Task: estimate the HSE result for NbTa3Si2 [Fmm2].
Answer: near-Fermi-level density of states (DOS, window half-width ≈ 0.2 eV) 0.404 states/eV per atom

Task: estimate the HSE result for BaCaBeSb2 [Cmc2_1, no. 36] (under biaxial strain of -1.6% in the (100) plane).
Answer: calculated E_gap 0.6 eV

Task: estimate the PET-OMat-S (machine-learned potential) result for AuCuCoSn [P3m1, no. 156] (remark: without LO-TO splitting).
Answer: highest Γ-point phonon frequency 242 1/cm

Task: estimate the r²SCAN result for ordered Sc0.75In0.25N [P4/mmm, no. 123] (uniaxial [001] strain of +1%).
Answer: total energy per atom referenced to zero strain 0.953 meV atom⁻¹ and uniaxial stress σ (positive in tension) 2.797 GPa